Simulation summary

LaPdGa₅ [#123], neutral v_Ga defect (3-fold site), supercell size: 28 atoms by r²SCAN → mean outward shift of the defect site's first shell of neighbours -0.041 Å, largest shift of a host atom 0.263 Å
SnSiGe₂ [#25], neutral v_Ge defect (site 3 of 6), supercell size: 32 atoms by r²SCAN → mean outward shift of the defect site's first shell of neighbours -0.131 Å, largest shift of a host atom 0.433 Å